Simulation summary

* RbAuF2 [P6_3/mmc, No. 194]: r²SCAN + SOC valence-band spin-splitting energy 0.00 meV, valence-band spin-splitting constant 0.00 eV Å, energy separation of the spin-split conduction bands 0.00 meV, linear spin-splitting coefficient of the conduction band 0.00 eV Å
* CaHf15O31 [P1, No. 1]: r²SCAN + SOC valence-band spin-splitting energy 0.00 meV, valence-band spin-splitting constant 0.05 eV Å, energy separation of the spin-split conduction bands 0.00 meV, linear spin-splitting coefficient of the conduction band 0.05 eV Å
* C15H10Cl3NO2 [P-1, No. 2]: r²SCAN + SOC valence-band spin-splitting energy 0.00 meV, valence-band spin-splitting constant 0.00 eV Å, energy separation of the spin-split conduction bands 0.00 meV, linear spin-splitting coefficient of the conduction band 0.00 eV Å
* MgGaAlO4 [P4_122, No. 91]: r²SCAN + SOC valence-band spin-splitting energy 0.00 meV, energy separation of the spin-split conduction bands 0.00 meV